First-principles data

At the PBEsol level, ScPt2Si2 in No. 12 shows a theoretical density of 10.02 g/cm^3 and a DOS(EF) of 0.32 per eV per atom.
At the r2SCAN+rVV10 level, ZrSnSe3 in No. 62 shows a theoretical density of 5.47 g/cm^3, an energy relative to the most stable decomposition products of -2 meV per atom and an E_coh per atom of 4.65 eV/atom.
According to r2SCAN+rVV10, LiIrSe2 in No. 164 has a theoretical density of 8.32 g/cm^3, an energy relative to the most stable decomposition products of 19 meV per atom and an E_coh per atom of 4.40 eV/atom.
According to r2SCAN, InGaS3 in No. 9 has a theoretical density of 3.92 g/cm^3, an energy relative to the most stable decomposition products of -6 meV per atom and an E_coh per atom of 3.62 eV/atom.